We ran LDA on InGaPAs in P3m1, no. 156 (remark: without LO-TO splitting) and found that its maximum zone-center phonon frequency (no LO-TO splitting) is 328 cm⁻¹.

When Ni4GeSi3 in R3, no. 146 (-2.4% biaxial strain in the (0001) plane) is calculated with r²SCAN, the density of states N(E) averaged over approximately E_F ± 0.2 eV is 0.343 states/eV per atom, the energy difference ΔE with respect to the unstrained lattice is 12.05 meV/atom and the average in-plane normal stress (+ tensile, − compressive) is -7.146 GPa.

We ran HSE03 on BiSb in R3m, no. 160 (remark: doubtful: the gap is so narrow that the bands may be crossed or inverted) and found that its calculated minimum direct band gap is 0.512 eV.

We ran EAM (force field) on PtCu3 in C2/m, no. 12 and found that its volume is 11.8 Å³ per atom.